crystal, space group, case, method, result
ZnAuAgGeTe4, "I-4, tetragonal", -, PBEsol, volume 30 Å3/atom
Mo2PbBaO8, "I-4, tetragonal", -, r2SCAN, directionally averaged hole effective mass (harmonic mean) 2.483 mₑ
Pb3Mg3Se5Te, "P3m1, trigonal", on the lattice of Mg3Cd3Se5Te, PBEsol0, calculated E_g 1.8 eV
CH7P7O4, "Pc, monoclinic", -, HSEsol, calculated minimum vertical band gap 2.350 eV